First-principles data

R-3m Sb2Te3(0001) on R-3c Ga2O3(0001) | r2SCAN+rVV10 with HSE06 band edges | valence band lineup (film measured from the substrate) 2.24 eV | conduction band lineup (film measured from the substrate) -2.18 eV
P41212 SiO2(101) on P212121 As2O5(101) | r2SCAN+rVV10 with HSE06 band edges | valence band lineup (film measured from the substrate) -0.735 eV | conduction band lineup (film measured from the substrate) 3.03 eV
4H SiC(11-20) on top of Si<sub>2</sub>N<sub>2</sub>O(100) (Cmc2<sub>1</sub>), coincidence cell 2 | r2SCAN+rVV10 with HSE06 band edges | valence band lineup (film measured from the substrate) 1.20 eV | conduction band lineup (film measured from the substrate) -2.31 eV
P42/nmc ZrO2(100) on I-4 Cu2ZnSnS4(100) | r2SCAN+rVV10 with HSE06 band edges | valence band lineup (film measured from the substrate) -3.00 eV | conduction band lineup (film measured from the substrate) 1.36 eV
BaF<sub>2</sub>(110) (Fm-3m) on top of AcOBr(001) (P4/nmm) | r2SCAN+rVV10 with HSE06 band edges | valence band lineup (film measured from the substrate) -1.39 eV | conduction band lineup (film measured from the substrate) 2.27 eV
Fm-3m RbCl(100) on Cmc21 K2S3(010) | r2SCAN+rVV10 with HSE06 band edges | valence band lineup (film measured from the substrate) -3.00 eV | conduction band lineup (film measured from the substrate) 0.928 eV
P63mc AlN(0001)A on R-3m NiBr2(0001) | r2SCAN+rVV10 with HSE06 band edges | valence band lineup (film measured from the substrate) 0.0995 eV | conduction band lineup (film measured from the substrate) 2.46 eV
NdSF(001) (P4/nmm) on top of CsPbBr<sub>3</sub>(010) (Pnma) | r2SCAN+rVV10 with HSE06 band edges (remark: 4f levels left out) | valence band lineup (film measured from the substrate) -0.860 eV | conduction band lineup (film measured from the substrate) -0.473 eV
CaS(100) (Fm-3m) on top of Ba<sub>2</sub>MgWO<sub>6</sub>(100) (Fm-3m) | r2SCAN+rVV10 with HSE06 band edges | valence band lineup (film measured from the substrate) 2.02 eV | conduction band lineup (film measured from the substrate) 1.13 eV
RbF(100) (Fm-3m) on top of Ca<sub>2</sub>SnO<sub>4</sub>(010) (Pbam), coincidence cell 2 | r2SCAN+rVV10 with HSE06 band edges | valence band lineup (film measured from the substrate) -3.02 eV | conduction band lineup (film measured from the substrate) 0.252 eV
ZnS(110) (F-43m) on top of AlSb(110) (F-43m) | r2SCAN+rVV10 with HSE06 band edges | valence band lineup (film measured from the substrate) -1.50 eV | conduction band lineup (film measured from the substrate) 0.350 eV
LiRhO<sub>2</sub>(0001) (R-3m) on top of Mg<sub>4</sub>Nb<sub>2</sub>O<sub>9</sub>(0001) (P-3c1) | r2SCAN+rVV10 with HSE06 band edges | valence band lineup (film measured from the substrate) 1.71 eV | conduction band lineup (film measured from the substrate) -0.153 eV